Computed values

ZrTi3O8 [C222] (+2.4% biaxial strain in the (010) plane) was studied in DFT (PBE), where its lattice parameter a equals 5.574 Å, its unit-cell parameter b equals 9.705 Å, its c lattice constant equals 5.582 Å, its D_calc equals 3.990 g/cc, its average distance from each atom to its closest neighbor equals 1.987 Å and its shortest O–neighbor distance in the first coordination shell equals 1.957 Å.
Within EAM (force field), ordered W0.25Mo0.75 [P2/m] is found to have a lowest zone-center optical phonon frequency (negative if imaginary) of 144.5 1/cm.
Zn2SeS [P-4m2] (-1% biaxial strain in the (001) plane) was studied in GW (G0W0 from PBE), where its calculated band-gap energy equals 2.69 eV.
Within DFT-LDA, Ge2Bi2Se5 [Cm] is found to have an average volume per atom of 26.0 A^3/atom.
Measurements on GeS2 (phase not stated) find a density of 2.94 g/cm³ (287 K). Within PBE+D3(BJ), 1T-germanium disulfide is found to have a D_calc of 3.923 g/cc, an average distance from each atom to its closest neighbor of 2.414 Å, a lattice parameter a of 3.413 Å, a c lattice constant of 5.739 Å and a closest interatomic contact involving germanium of 2.414 Å.
A sheet of Sb2SeTe2 (+1% uniaxial strain along a shortest lattice vector) was studied in DFT (PBE), where its CBM effective mass equals 0.10 m_0.
Within PBE+D3(BJ), tetragonal AgI [P4/nmm] (-1.5% biaxial strain in the (001) plane) is found to have a lowest zone-center optical phonon frequency (negative if imaginary) of 44.28 1/cm.
ordered Cd0.25Zn0.75 [Pmm2] was studied in DFT (PBE), where its largest Zn–ligand distance in the first coordination shell equals 3.343 Å.
ScInAl2O6 [R3] (-3% biaxial strain in the (0001) plane) was studied in DFT (PBEsol), where its average volume per atom equals 9.6 A^3/atom.
L12 Pt3Sn [Pm-3m] was studied in DFT (PBE), where its B_0 equals 199 GPa.
Within PET-OMat-S (machine-learned potential), Fe2PtNi [Cmmm] is found to have an average volume per atom of 12.7 A^3/atom.
Within revPBE, Ti4MoCAs4 [P3m1] is found to have a total magnetic moment per atom of 0.09 μB/atom.
Within revTPSS, mercurous nitrate [R3m] is found to have a mean density of states in a window of roughly ±0.2 eV centred on E_F of 0.240 states/eV per atom.
CaPbZr2S6 [Pmm2] was studied in r2SCAN meta-GGA (remark: doubtful: it relaxed to a cell whose proportions differ from the given one's by over 8%), where its average volume per atom equals 26.7 A^3/atom.
Within MACE-MPA-0 (machine-learned potential), scandium niobate [Cmmm] ((010)-plane biaxial strain: +2.4%) is found to have a strain-induced change in total energy of 20.98 meV/atom and an average in-plane normal stress (+ tensile, − compressive) of 10.87 GPa.
Within PET-MAD-S 1.6+D3(BJ) (machine-learned potential), In2Ga3As5 [R3m] (+0.75% biaxial strain in the (0001) plane) is found to have a strain-induced change in total energy of 1.066 meV/atom and an average in-plane normal stress (+ tensile, − compressive) of 0.930 GPa.